Calculated properties

r2SCAN+rVV10 predicts that a surface Co atom (bonded to 6 Si, and to O and W of the adsorbate; 0.5 Å below the adsorbate-free surface's top heavy atom) beside reacted WOCl4 (split into Cl2OW (on Co and Si), Cl (on Si) and Cl (on Co and Si)) on CoSi₂(111) without adsorbates, its outer trilayer consisting of one Co plane between two Si planes (coverage 0.91 per nm²) (remark: other products may be lower) has a shortest bond length Co-Si of 2.32 Å, a longest bond length Co-Si of 2.40 Å, a bond length Co-O (to the adsorbate) of 1.98 Å and a bond length Co-W (to the adsorbate) of 2.58 Å.